First-principles data

| formula | symmetry | system | functional | remark | ¹⁹F principal hyperfine coupling constant (smallest in magnitude) [MHz] | ¹⁹F principal hyperfine coupling constant (intermediate in magnitude) [MHz] | largest-magnitude principal value of the ¹⁹F hyperfine tensor [MHz] | core-polarisation correction to a_iso(¹⁹F) [MHz] |
|---|---|---|---|---|---|---|---|---|
| α-quartz silicon dioxide | P3221, no. 154 | Hf substitutional on Si paired with a F substitutional on O, charge 0, spin 1/2, about C1 symmetry, nucleus: F with 1 Hf at 1.99 Å and 1 Si at 2.18 Å, part of the defect, 2.18 Å from the atom with the most spin | HSE06 | this charge is never the stable one; in a test radical the isotropic part was over 25% off the all-electron value | 319 | 328 | 933 | -135 |